Simulation summary

We ran B3LYP-D4/C-PCM on the intermediate in the aqueous cleavage of the Si-Br bond of Si(SiH3)3-Br (a cluster model of silicon after a halogen's etch) by F⁻ (4 further explicit waters, etchant at 1 mol/L, associative path; at this point: adduct) and found that its Si-Br distance (bond to the leaving group) is 2.945 Å, its Si-F distance (new bond) is 1.716 Å and its angle between the new bond and the bond to the leaving group is 179 degrees.
When the intermediate in the aqueous cleavage of the Si-Br bond of Si(SiH3)3-Br (a cluster model of silicon after a halogen's etch) by water (4 further explicit waters, in pure water, associative path; at this point: adduct) is calculated with B3LYP-D4/C-PCM, the Si-Br distance (bond to the leaving group) is 2.891 Å, the Si-O distance (new bond) is 1.836 Å and the angle between the new bond and the bond to the leaving group is 178 degrees.